Simulation summary

aqueous [MoO3Cl2(H2O)]²⁻, distorted octahedral, singlet by ωB97M-V/SMD//B3LYP-D4 with no outer waters => Mo-Cl bond order (Wiberg) 0.32, lowest Mo–oxo Wiberg bond index 1.50, highest Mo–oxo Wiberg bond order 1.54, molybdenum–water Wiberg bond order (WBO) 0.16
[MoCl(OH)5]²⁻ dianion in the aqueous phase, octahedral coordination, spin triplet by ωB97M-V/SMD//B3LYP-D4 with no outer waters => Mo-Cl bond order (Wiberg) 0.44, lowest Mo–OH Wiberg bond index 0.57, max Wiberg BO for Mo–hydroxo bonds 0.62
[MoO2Cl2(H2O)2] (solvent: water), six-coordinate, distorted octahedral, singlet spin state by ωB97M-V/SMD//B3LYP-D4 with no outer waters => Mo-Cl bond order (Wiberg) 0.65, Mo–O(oxo) Wiberg bond order 1.85, molybdenum–water Wiberg bond order (WBO) 0.19